{"formula": "SnNbO4", "sg": "Cm", "xc": "r²SCAN", "volume [Å3/atom]": 13.2}